SrAgO2 [P4/mmm] was studied in HSE (remark: doubtful: it includes the strain energy of another functional's geometry), where its E_form equals -1.4 eV/atom.
Within MS-PBEl, ordered Mg0.2Zn0.8O [I-4m2] is found to have an electron effective mass m* of 0.20 m₀.
Within TPSSh, LaGd2Al3Te6 [P1] (remark: doubtful: it includes the strain energy of another functional's geometry) is found to have an energy relative to the composition-weighted average of LaAlTe2 and GdAlTe2 in their Pm forms of 3.627 meV atom⁻¹.
Cd3HgTe4 [R3m] was studied in MACE-MPA-0 (machine-learned potential), where its E_form equals -0.4 eV/atom.
Within HSE12s+SOC, VPt [P4/mmm] ((001)-plane biaxial strain: -2%) is found to have a min. optical phonon freq. at Γ (imag. as negative) of 183.5 cm^-1.
Ga4Te3SSe2 [Cm] was studied in HSE, where its computed band gap equals 1.5 eV.
ZrAgGa [F-43m] was studied in HSE, where its computed band gap equals 0.3 eV.
Within LDA, Li2BaMg2Ga2 [R-3m] is found to have an E_form of -0.3 eV/atom.
Y3ZnCd2In6 [C2/m] was studied in MACE-MPA-0 (machine-learned potential), where its atomic volume equals 24 Å³/atom.
Cu2MgSiO4 [C2/m] was studied in r²SCAN, where its atomic volume equals 10 Å³/atom.
ZnIn3AsTe4 [P1] was studied in PET-OMat-S+D3(BJ) (machine-learned potential), where its min. optical phonon freq. at Γ (imag. as negative) equals 51.38 cm^-1.
Within r²SCAN, TiRh2Al3 [P4/mmm] is found to have a density of states N(E) averaged over approximately EF ± 0.2 eV of 0.397 states/eV per atom, a Drude plasma energy ħω_p averaged over directions of 3.717 eV, an in-plane Drude plasma frequency of 3.768 eV, a ħω_p,c of 3.613 eV, a mean ρ0 × λ over crystal directions of 16.47 10⁻¹⁶ Ω m² and a ρ0λ within the basal plane of 15.66 10⁻¹⁶ Ω m².
Within PET-OMat-S (machine-learned potential), In5GaP5As [P3m1] ((11-20)-plane biaxial strain: -1%) is found to have an atomic volume of 26 Å³/atom.
Within GGA-PBEsol, TaRu3 [P6_3/mmc] is found to have a min. optical phonon freq. at Γ (imag. as negative) of 49.92 cm^-1.
Experimentally, unstrained SrO (Fm-3m) has a refractive index of 1.87 (at 589.3 nm, 293 K). rock-salt strontium monoxide (+2.25% axial strain in the [001] direction) was studied in HSE06+BSE, where its ground-state direct-exciton binding energy equals 0.434 eV, its spectral position of the lowest-energy bright exciton equals 4.379 eV and its refractive index n at 589 nm with electron-hole interaction equals 2.072.
TaSi2C3 [P3m1] (+2% axial strain in the [0001] direction) was studied in GGA-PBEsol (remark: without LO-TO splitting), where its highest optical phonon frequency at Γ equals 753 cm^-1.